{"compound": "RuNi2Cu", "space_group": "R3m", "system": "(11-20) surface, 5.1 Å film", "method": "BLYP", "N(E) within ~0.2 eV of EF [states/eV per atom]": 1.642, "electron spin polarization in an energy window around EF [%]": -34.92, "max. atomic spin moment ms [Bohr magnetons]": 0.636}
{"compound": "cubic Ba2AuP(110) surface", "space_group": "No. 225", "system": "16.5 Å thick film", "method": "HSE06", "specific surface energy [J/m^2]": 0.49}
{"compound": "TiVO4", "system": "(010) film, about 8 Å thick ({100} on the underlying tetragonal axes)", "method": "HSE03", "max. atomic spin moment ms [Bohr magnetons]": 0.830}
{"compound": "tetragonal TiCo5Al4", "space_group": "No. 123", "system": "Ti_Al (q = 0) (next to 5 Al, 8 Co and 1 Ti), relative to the pure elements, supercell of 40 atoms", "method": "r2SCAN", "remark": "doubtful: it includes the strain energy of another functional's geometry", "ΔEf [eV]": -0.67}
{"compound": "rhombohedral ZnCr2SnO6", "space_group": "No. 146", "system": "V_O (q = 0) (site 1 of 2), relative to the pure elements, supercell of 40 atoms", "method": "r2SCAN", "ΔEf [eV]": 4.33}
{"compound": "Ru2IrSi3", "space_group": "P4/mmm", "system": "(110) surface, 6.3 Å film", "method": "HSE06", "remark": "doubtful", "N(E) within ~0.2 eV of EF [states/eV per atom]": 0.234}
{"compound": "gamma′-TaCo3", "system": "Zr_Co, on 1 of 24 sublattice sites", "method": "HSE06", "N(E) within ~0.4 eV of EF [states/eV per atom]": 0.344}
{"compound": "monoclinic Ru3Cu2Al5", "space_group": "No. 10", "method": "r2SCAN", "crystal density [g cm⁻³]": 7.147, "average nearest-neighbor distance [Å]": 2.547, "lattice constant a [Å]": 6.490, "lattice constant b [Å]": 3.049, "c lattice constant [Å]": 6.643, "angle β between the conventional lattice vectors a and c [degrees]": 92.53}
{"compound": "rhombohedral Al4C3", "space_group": "R-3m", "system": "Rh substituting for Al (4-fold site), 1 in 28", "method": "r2SCAN", "lattice constant a [Å]": 3.325, "c lattice constant [Å]": 25.30, "relative change in mean atomic volume [%]": 0.655}
{"compound": "orthorhombic In2AlP3(110) surface", "space_group": "No. 36", "system": "8.0 Å thick film", "method": "HSE12", "calculated lowest direct bandgap [eV]": 2.837}
{"compound": "CrFe4Ir", "space_group": "F-43m", "system": "Co substituting for Ir, 1 in 4", "method": "r2SCAN", "lattice constant a [Å]": 6.751, "mean dopant-site bond length (CN = 16) [Å]": 2.823, "relative change in mean atomic volume [%]": -0.840}
{"compound": "rhombohedral AgAsO3(11-20) surface", "space_group": "No. 148", "system": "9.8 Å thick film", "method": "HISS", "CBM depth below vacuum [eV]": 4.46}